Calculated properties

rev-vdW-DF2 predicts that HI on Cl/Ru(0001) at an Cl precoverage of 5.9 atoms/nm² (simulation cell of 1.02 nm² in the surface plane) has an adsorbate net charge from Bader charge analysis of 0.19 e, a ΔΦ_ads of -0.36 eV and a highest-frequency harmonic mode of the adsorbate of 1863 1/cm.

harmonic transition-state theory on RPBE//rev-vdW-DF2 gives the reaction Mo((CH3)3CN)2(N(CH3)2)2* → Mo((CH3)3CN)2(N(CH3)2)* + N(CH3)2* on Si-terminated tetragonal MoSi2(112) precovered with 3.6 I per nm² (1.65 nm² cell) (remark: no saddle was found on the path; may be too fast, as any rise to the separated fragments isn't counted; the reactant is unbound in this method, so this means little) a log₁₀ of the forward rate constant k_f (s⁻¹) at 200 °C of 1.9, a log₁₀ of the forward rate constant k_f (s⁻¹) at 300 °C of 4.0 and a log₁₀ of the forward rate constant k_f (s⁻¹) at 400 °C of 5.5.

HSE06 hybrid DFT gives a Si vacancy near the interface of HfO2/SiO2 on Si(110) (6.5 Å into the Si from interface 1, the upper (110) face of Si against SiO2, at a site bonded to 4 Si) (remark: one site in one model; a broken-symmetry spin state) a total spin magnetisation in charge state 0 of 0.00 μB, a shortest Si-Si distance across the vacancy in charge state 0 of 2.67 angstrom and a Hirshfeld spin on the main spin-bearing atom, Si, q = 0 of -0.40 μB.

PBEsol on HSE06 geometries gives a substitutional Co impurity at the Al site in α-aluminum(III) oxide (charge +1, spin 1/2, about C3 symmetry, nucleus: Co with 6 O at 1.86 to 1.90 Å, part of the defect and with the most spin) an atomic spin population (Voronoi partitioning) of 0.753 electrons.

r2SCAN+rVV10 gives the reaction H(surface) + 1/2 I2(g) → I(surface) + 1/2 H2(g) on H-terminated Si(110) (one H per top Si atom) with 4.8 H per nm² replaced by I (lateral cell area of 1.25 nm²) (remark: this method missed its lab check on metals) a mean ΔE_rxn from zero up to this coverage of -0.82 eV.

r2SCAN meta-GGA predicts that interstitial H near the Si(001)/HfO2 interface (7.9 Å into the Si from interface 2, the lower (001) face of Si against HfO2, bonded to 2 Si at charge +1, bonded to 1 Si at charge -1, Fermi level at the VBM of Si, against H2 molecules) (remark: one site in one model; its depth differs with its charge; not checked against measurements) has a formation energy (q = -1) of 2.18 eV.

rev-vdW-DF2 gives atomic Cl adsorbed on Si-terminated MnP-type RhSi(011) (axes b < a < c) precovered with 12.6 Si per nm² (simulation cell of 1.58 nm² in the surface plane) (remark: the surface itself rearranges; the search may have missed a lower arrangement of the layer) a shortest Cl–Si bond length between adsorbate and surface of 2.10 angstrom.

HSE06 on r2SCAN geometries gives an O atom (bonded to 2 In and 1 Ga; 3.03 Å from the defect) at interstitial H (charge -1; as H on metal; nearest metals Ga at 1.7 Å, In at 2.3 Å, Ga at 2.9 Å, Ga at 3.2 Å and In at 3.3 Å) in In-Ga-O in the amorphous phase (In:Ga at. ratio 3:1) (remark: such values missed their lab check; a learned potential made the glass; usually not the lowest form at this charge) a ¹⁷O quadrupolar coupling constant C_Q of 3.44 MHz.